Computed values

TiMoCu (P4/nmm), neutral Mo-on-Cu antisite, 24-atom cell by hybrid DFT (HSE06) => density of states within about 0.4 eV of the Fermi energy 0.442 states/eV per atom
SnTa4C2As (P-6m2), W-on-Ta substitution (W_{Ta}) (site 1 of 2), 1 out of 16 by DFT (r2SCAN) => density of states within about 0.4 eV of the Fermi energy 0.380 states/eV per atom
Zr5TaSb2 (C2/c), neutral Sb-on-Ta antisite, 32-atom cell by DFT-PBEsol => density of states within about 0.4 eV of the Fermi energy 0.858 states/eV per atom
orthorhombic PtSi (Pnma), Ag substituting for Si, 1 in 16 by DFT-PBEsol => density of states within about 0.4 eV of the Fermi energy 0.218 states/eV per atom
Ni2Pd3CoFe2 (R3m) by DFT (r2SCAN) => density of states within about 0.4 eV of the Fermi energy 0.913 states/eV per atom, electron spin polarization in an energy window around E_F -63.72 %, largest atomic spin magnetic moment 3.048 μ_B
BiCu3S4 (I-42m), neutral H in an interstitial position (H_{i}), calculated in a cell of 32 atoms by r²SCAN+SOC => density of states within about 0.4 eV of the Fermi energy 0.542 states/eV per atom
Sn3In12Mg (P4/mmm), neutral Sn vacancy (V_{Sn}) (site 1 of 2), calculated in a cell of 32 atoms by DFT-PBEsol => density of states within about 0.4 eV of the Fermi energy 0.450 states/eV per atom
hexagonal NbB2, Cd-on-Nb substitution (Cd_{Nb}), 1 out of 8 by TM => density of states within about 0.4 eV of the Fermi energy 0.330 states/eV per atom